DFT results

When a Cu<sub>i</sub> center in corundum (alumina) (charge +2, spin 1/2, about Ci symmetry, nucleus: Cu with 6 O at 1.93 to 2.06 Å and 2 Al at 2.25 Å, part of the defect and with the most spin) is calculated with HSE06 hybrid DFT (remark: not checked against measurements), the C<sub>Q</sub>(⁶³Cu) is 128 MHz and the electric field gradient asymmetry parameter is 0.17.

When one triplet O2 molecule in SiO<sub>2</sub> (amorphous, low density) (at one cell's bottleneck, centred 3.15 Å from the nearest atom of the undisturbed glass, closest contact O to O 3.12 Å, at the transition state) is calculated with r²SCAN+rVV10 (remark: the glass is a bond-switching model; the search can miss sites where the gas takes an electron or reacts; the top is approximate, as no saddle converged), the ω<sub>harm</sub> of the guest (highest mode, fixed host) is 1640 cm-1, the harmonic wavenumber ν̃ of the 2nd highest guest mode in a rigid glass matrix is 70 cm-1, the ω<sub>harm</sub> of the guest (3rd highest mode, fixed host) is 60 cm-1 and the rigid-host harmonic frequency ω of guest mode 4 (in descending order of frequency) is 50 cm-1.

When PtLaGe (space group I4<sub>1</sub>md) (r2SCAN structure) is calculated with PBEsol + Boltzmann transport with a constant mean free path (remark: not checked against measurements), the transverse orbital magnetoresistance Δρ/ρ at Bλ = 100 T nm (averaged over three axes) is 1.4 %, the transverse orbital magnetoresistance Δρ/ρ at Bλ = 1000 T nm (averaged over three axes) is 42 %, the orbital LMR at B × MFP = 100 T nm (mean of three axes) is 0.35 % and the orbital LMR at B × MFP = 1000 T nm (mean of three axes) is 9.3 %.

When an unsupported nanowire of diameter 0.55 nm with its axis along [100], made of AlPt (space group P2<sub>1</sub>3) (8 atoms per repeat, as Al4Pt4) is calculated with RPBE on rescaled r²SCAN geometries (remark: not checked against measurements; partly reconstructed from the ideal cut), the energy per atom relative to the bulk crystal at 0 K is 0.902 eV per atom and the effective surface energy γ<sub>eff</sub> at 0 K (excess energy per nominal area) is 1.33 J/m^2.

When ordered Ge-for-Si substitution (1 per 16 Si sites) in silicon (space group Fd-3m) (neutral Si15Ge cell of symmetry F-43m, in shear on (111) along [11-2], other stresses relaxed) is calculated with r2SCAN meta-GGA, the length of the most stretched Si–Ge bond at 34.1% shear strain is 2.464 Å, the length of the most stretched Si–Ge bond at 35% shear strain is 2.466 Å, the length of the most stretched Si–Ge bond at 38.5% shear strain is 2.476 Å, the length of the most stretched Si–Ge bond at 42% shear strain is 2.493 Å and the length of the most stretched Si–Ge bond at 45.5% shear strain is 2.508 Å.

When the Al<sub>Hf</sub>–H<sub>i</sub> complex in m-hafnium oxide (net spin 1 μB at charge -1 and 0 μB at charge -2, in a metastable form at charge -1) is calculated with HSE06 hybrid DFT (remark: one charge is never the lowest (negative U); it has rearranged away from the named sites; one vibration describes it poorly; the host also self-traps holes; such barriers missed their lab check, and real ones can be far lower), the ΔE<sub>b</sub> for h⁺ capture (Marcus), initial charge state -2 is 0.12 eV.

When a hydroxyl's O at interstitial H (charge +1) in a-In-Ga-O (cation ratio In:Ga = 1:1) is calculated with r2SCAN meta-GGA (remark: such values missed their lab check; a learned potential made the glass; some sites include a lasting rearrangement of the glass), the size of the quadrupole coupling C_Q of ¹⁷O (mean over the 3 sites where it's bonded to 3 In) is 5.31 MHz and the ¹⁷O NMR quadrupolar coupling magnitude abs(C_Q), averaged over the 4 sites with 1 O–In and 1 O–Ga bonds each is 5.60 MHz.

We ran DFT-LDA on Er-substituted wurtzite GaN (25% cation-site substitution) (stress-free, one quasi-random Ga36Er12N48 cell, single domain) (remark: not checked against measurements) and found that its stiffness tensor element c<sub>11</sub> is 271 GPa, its stiffness tensor element c<sub>12</sub> is 137 GPa, its stiffness tensor element c<sub>13</sub> is 122 GPa, its stiffness tensor element c<sub>33</sub> is 253 GPa and its stiffness tensor element c<sub>44</sub> is 71 GPa.

We ran r2SCAN meta-GGA on an O atom (bonded to 1 In and 3 Zn; 3.50 Å from the defect) at an O vacancy holding two H (charge 0; as two H on metals; the missing O was bonded to 1 In, 1 Ga and 2 Zn; nearest metals Zn at 2.0 Å, Zn at 2.0 Å, Ga at 2.5 Å, In at 2.8 Å and Zn at 3.1 Å) in amorphous In-Ga-Zn-O (In:Ga:Zn = 2:1:2) (remark: not checked against measurements; a learned potential made the glass; includes a lasting rearrangement of the glass; with the core hole its sign may differ) and found that its initial-state O 1s core-level shift (CLS) from the mean O binding energy in the defect-free film is 0.38 eV and its O 1s binding energy shift in the initial-state approximation, relative to the same atom without the defect is 0.23 eV.

We ran rev-vdW-DF2 on W substituting for Si in free-standing monolayer WSi<sub>2</sub>N<sub>4</sub> (remark: an unsure charge correction; such values missed their lab check) and found that its (1−/2−) double acceptor level above the valence band is 2.57 eV, its (1−/2−) double acceptor level below the conduction band is -0.49 eV and its (-1/-2) transition level referenced to vacuum is -2.78 eV.

We ran r²SCAN+rVV10//rev-vdW-DF2 on the loss of one H atom from adsorbed CH<sub>3</sub>CH(CH<sub>3</sub>)CHC(CH<sub>3</sub>)CH<sub>3</sub> to the Ru(10-15) surface, leaving CH<sub>3</sub>C(CH<sub>3</sub>)CHC(CH<sub>3</sub>)CH<sub>3</sub>* and H* (remark: the same calculation in rev-vdW-DF2 missed its lab check) and found that its barrier height from the adsorbed reactant to the transition state is 0.23 eV and its TS energy vs. gas-phase reactant is -2.15 eV.

We ran PBEsol on r²SCAN geometries on vacancy-assisted Hf migration in titanium disilicide (space group Fddd) (on Ti's site, paired with a vacancy of Ti, axes a < b < c, rich limits set by the pure elements or spontaneous vacancies, ignoring other compounds) (remark: the same calculation in r2SCAN missed its lab check; an upper bound; diffusion in real samples may be far faster) and found that its diffusion activation energy at the equilibrium vacancy concentration under Ti-rich conditions is 8.08 eV and its diffusion activation energy at the equilibrium vacancy concentration under Si-rich conditions is 6.08 eV.

When Mo on Ga's site in α-Ga2O3 (space group R-3c) is calculated with DD-RSH-CAM (remark: this charge state isn't settled), the nearest-neighbour Mo–O distance, charge state +3 is 1.78 Å, the off-center displacement of Mo (charge state +3) is 0.03 Å, the nearest-neighbour Mo–O distance, charge state +2 is 1.79 Å, the off-center displacement of Mo (charge state +2) is 0.06 Å, the nearest-neighbour Mo–O distance, charge state +1 is 1.96 Å and the off-center displacement of Mo (charge state +1) is 0.05 Å.

We ran RPBE//rev-vdW-DF2 on B2 on the Co/Si-terminated (100) surface of CoSi (remark: the same calculation in rev-vdW-DF2 missed its lab check; the surface itself rearranges) and found that its E<sub>form</sub> using BH<sub>3</sub> gas and H<sub>2</sub> gas as references is -1.11 eV.

When a surface Mo atom (bonded to 10 Mo, and to O of the adsorbate; 0.1 Å above the adsorbate-free surface's top heavy atom) beside intact adsorbed MeOH on bare Mo(110) (coverage 0.89 per nm²) is calculated with r²SCAN ΔSCF on r²SCAN+rVV10 geometries (remark: at best metastable, as a reacted form is lower), the Mo 3d5/2 BE (vs. E<sub>F</sub>, one-point calibration to experiment) is 227.91 eV, the Mo 3d5/2 chemical shift referenced to the substrate's own Mo 3d5/2 line is 0.01 eV, the Mo 3d5/2 CLS in the initial-state approximation, relative to the substrate peak is 0.15 eV and the final-state contribution to the Mo 3d5/2 core-level shift relative to the substrate peak is -0.14 eV.

When the H<sub>i</sub>–O<sub>i</sub> complex in ordered Hf<sub>0.5</sub>Zr<sub>0.5</sub>O<sub>2</sub> (space group Pc) (polar orthorhombic phase, Hf and Zr in alternate (001) planes, charge +1, at a 3-fold site of O, C1 symmetry, local vibrational mode: the 2nd highest of 4, mainly a stretch of O-O) is calculated with r2SCAN meta-GGA, the normalised kinetic energy distribution (KED) weight in the mode for a neighbouring O atom 1.45 Å away from the defect's O is 0.53 and the kinetic energy distribution (KED) fraction for the O atom in the defect is 0.46.

We ran r²SCAN+rVV10 on Mg-doped, O-deficient tetragonal Hf<sub>0.5</sub>Zr<sub>0.5</sub>O<sub>2</sub> (P42/nmc) with Mg on 3.12% of cation sites and compensating vacancies on 1.56% of O sites (clamped to the polar phase's (001) plane at -3% biaxial strain, in its own lowest orientation, one quasi-random Zr16Hf15MgO63 cell) and found that its Bader charge of Mg (average) is 1.77 e, its Bader charge of Hf (average) is 2.73 e, its Bader charge of Zr (average) is 2.69 e and its Bader charge of O (average) is -1.36 e.

When the reaction N-H* + Ru(PhEt)(Et-chd) → N-Ru(Et-chd)(PhEt·H)* (Ru(PhEt)(Et-chd) = (1-ethyl-1,4-cyclohexadiene)(ethylbenzene)ruthenium) at a full inhibitor layer of acetic acid (bound by AcOH + NH2* → C2H3O2* + NH3; 4.3 per nm²), less one molecule per cell, on amorphous Si3N4 with 4.3 NH2 and 4.3 NH per nm² (1.16 nm² cell, gas at 10 Pa) is calculated with transition-state theory on r²SCAN+rVV10 (remark: not checked against measurements; a spectator ligand has slipped on or left its metal; an unconfirmed saddle; crowded by its periodic images; its edge-sharing tetrahedra may be unusually reactive; one patch of a glass that a learned potential made; the slab has a lower form; with estimated vibrations), the log10(A / s⁻¹) for the reaction from the adsorbed state at 250 °C is 12.6 and the log10 of the first-order rate constant for reaction of the adsorbed species, in s⁻¹, at 250 °C is -12.8.

We ran HSE06 (partly with r²SCAN force constants) + T-matrix and Boltzmann transport on a W<sub>Si</sub> center in 3C-silicon carbide (charge +2, no free-carrier scattering) (remark: the same calculation in r2SCAN missed its lab check on dopants that give free carriers; the defect's scattering is probably a little low; from a small supercell, whose images affect the defect strongly) and found that its n<sub>defect</sub> for a 10% reduction in κ<sub>L</sub> at room temperature is 1e+18 cm^-3 and its n<sub>defect</sub> for a 50% reduction in κ<sub>L</sub> at room temperature is 2.9e+19 cm^-3.

We ran ωB97M-V/SMD//B3LYP-D4 with 12 explicit outer waters on [Sn(C<sub>3</sub>H<sub>4</sub>N<sub>2</sub>)(H<sub>2</sub>O)<sub>3</sub>]2+ in water (seesaw, singlet, ligand bound by 1 ring N, protonated at ring N; ligand, in any protonation state: pyrazole) and found that its total IAO charge on the outer water molecules is 0.47 e.

We ran transition-state theory with Eckart tunneling on PBE0-D3(BJ)//ωB97X-D3(BJ) on the gas-phase reaction Al(CH3)3 + Si(OCH3)(OSiH3)3 → Al(OSi(OSiH3)3)(CH3)2 + C2H6 (second reactant: a molecular model of a methoxy group; surface modeled: silica) (remark: not checked against measurements) and found that its common logarithm of the high-pressure limiting rate coefficient in cm³ molecule⁻¹ s⁻¹ at 100 °C is -39.4, its common logarithm of the high-pressure limiting rate coefficient in cm³ molecule⁻¹ s⁻¹ at 200 °C is -34.4, its common logarithm of the high-pressure limiting rate coefficient in cm³ molecule⁻¹ s⁻¹ at 300 °C is -31.1 and its common logarithm of the high-pressure limiting rate coefficient in cm³ molecule⁻¹ s⁻¹ at 400 °C is -28.7.

When gaseous MoF5(NCO) (name: pentafluoro(isocyanato)molybdenum) is calculated with B2GP-PLYP-D3(BJ)//ωB97X-D3(BJ) (remark: not checked against measurements; a structure keeps a stray imaginary mode), the EA_adiab is 4.09 eV and the VDE (anion) is 4.34 eV.

We ran r²SCAN+rVV10//rev-vdW-DF2 on the reaction Al(CH3)(Cp)* → Al(CH3)* + (Cp)* on Al/Co-terminated CoAl(110) (remark: this method puts whole depositions too far uphill; the slab's lower magnetic state isn't used) and found that its Δ<sub>r</sub>E for separately adsorbed species is 0.19 eV.

We ran DFT (PBEsol) on substitutional Zn on the Rh site at the 1/2⟨110⟩ 60° dislocation in rhodium (space group Fm-3m) (Burgers vector 1/2⟨110⟩, line along ⟨110⟩, glide plane (111), one defect per 8.0 Å of line) and found that its nearest-neighbor distance of Zn in the bulk is 2.67 Å and its Löwdin atomic charge on Zn (bulk) is 1.01 e.